Simulation summary

| formula | space group | system | functional | volume per atom [Å3/atom] |
|---|---|---|---|---|
| ordered HgS0.8Te0.2 | I-4m2, No. 119 | under biaxial strain of +3% in the (100) plane | Stillinger-Weber (force field) | 27.3 |
| In2TiAlSbAs3 | Cm, No. 8 | - | DFT (PBEsol) | 26.6 |
| ordered InAs0.5P0.5 | P-4m2, No. 115 | -2% strain applied along the [001] axis | DFT (PBE) | 27.8 |
| GaIn2AsSb2 | Imm2, No. 44 | - | PET-OMAD-S+D3(BJ) (machine-learned potential) | 29.2 |
| RuZrMo4N6 | P3m1 | +2% uniaxial strain along [1-100] | DFT (PBE) | 10.5 |
| In2SeS | P3m1 | at 1.5 GPa | PBE+D3(BJ) | 26.5 |
| WMoS2Se2 | P-6m2, No. 187 | - | GFN1-xTB (tight binding) | 18.2 |
| TiWO5 | Pm, No. 6 | under biaxial strain of -1% in the (001) plane | PET-OMat-S (machine-learned potential) | 12.2 |